| crystal | space group | theory | remark | magnetization M [μ_B/atom] |
|---|---|---|---|---|
| Ti4Sc2O9 | P-3c1 | DFT-r2SCAN | the magnetic order is undecided | 0.14 |
| Mn2Fe3Ga3 | C2/m | DFT-r2SCAN | - | 1.77 |